First-principles data

| crystal | space group | system | method | remark | result | observed |
|---|---|---|---|---|---|---|
| 1T-HfS2 | P-3m1 | sheet, 5 layers | DFT-PBEsol | - | ionization potential 6.24 eV | - |
| rhombohedral InAlO3 | #161 | - | SevenNet-l3i5+D3(BJ) (machine-learned potential) | - | shear modulus (Hill average) 97.26 GPa; Young's modulus (Hill average) 245.8 GPa; elastic constant C11 363.1 GPa; elastic constant C12 151.5 GPa; elastic constant C13 86.81 GPa; elastic constant C33 240.1 GPa | - |
| trigonal GeSiCSn | #156 | (11-20) face, 5.6 Å thin film | rev-vdW-DF2 | - | density of states within about 0.2 eV of the Fermi level 0.371 states/eV per atom | - |
| rhombohedral ordered Mg0.5Zn0.5Te | #160 | (11-20) face, 8.8 Å thin film | DFT-PBEsol | - | surface energy 0.32 J/m² | - |
| trigonal ordered Ge1.5Si1.5N4 | #159 | - | SevenNet-l3i5 (machine-learned potential) | - | energy of formation -0.60 eV per atom | - |
| CdZnTe2 | P3m1 | (11-20) surface, 4.5 Å film | HSE06@PBE | - | ionization potential 6.11 eV | - |
| BiSb3Se2Te4 | Cm | sheet, 1 layer | PBE+D3(BJ) | - | energy of formation -0.13 eV per atom | - |
| Ga5Al2PAs6 | R3m | neutral P interstitial, 42-atom cell, from the pure elements | DFT (LDA) | - | defect formation energy 3.01 eV | - |
| trigonal ordered Ge0.875Sn0.125 | #156 | neutral interstitial Sn (Sn_i), 32-atom cell, Ge-rich growth conditions | PET-MAD-S 1.6 (machine-learned potential) | - | defect formation energy 3.33 eV | - |
| orthorhombic silica (SiO2) | #33 | (010) face, 7.1 Å thin film | PBE+D3 | doubtful: it includes the strain energy of another functional's geometry | surface energy 1.88 J/m² | SiO2 (phase not stated): mean surface energy = 0.307 J/m² (silica) |
| wurtzite cadmium telluride | - | (10-10) face, 16.2 Å thin film | DFT-PBE | - | ionization potential 5.29 eV | CdTe (F-43m): ionisation energy = 5.9 eV (photoemission threshold) |
| Lu2Pd2In | - | (100) film, about 8 Å thick (on the ordered crystal's own axes) | DFT-PBEsol | - | lattice constant a 3.574 Å; lattice constant b 7.543 Å; mean distance to the nearest neighbour 2.792 Å; height between the outermost atoms 6.083 Å | - |